{"compound": "Ba2CaHfZr2O9", "space_group": "Amm2", "method": "r2SCAN", "remark": "doubtful: it includes the strain energy of another functional's geometry", "Ba2CaHf3O9–Ba2CaZr3O9 mixing energy (Amm2 endmembers as reference) [meV atom⁻¹]": -0.31}